Calculated properties

At the PBEsol on r2SCAN geometries level, Be migration by the vacancy mechanism in NbAl3 (space group I4/mmm) (on Al's site, paired with a vacancy of Al) (remark: not checked against measurements) shows a solute–vacancy binding enthalpy at 0 K (positive when the pair is bound) of -0.09 eV.